First-principles data

Calculations on a wurtzite Al<sub>0.67</sub>Sc<sub>0.33</sub>N(0001) film sandwiched between two Pt(111) electrodes under short-circuit boundary conditions (8 cation planes thick, ordered alloy with zigzag chains of the rarer cation, fcc Pt strained to fit the film, single domain, with 1/3 O added for each outermost cation at its top interface, polarized toward the top interface, at the interface that the polarization points toward) with r2SCAN+rVV10 (remark: not checked against measurements; an interface reacted) yield a distance from the film's outermost cations to the electrode's first plane of 2.58 Å, a buckling of the electrode's first plane of 0.14 Å, a Bader charge of the nearer half of the electrode of -2.75 e/nm², a mean Bader charge of the film's outermost N of -1.82 e, a mean Bader charge of the film's outermost O of -1.69 e and a greatest height of the film's N beyond its outermost cations of 1.58 Å.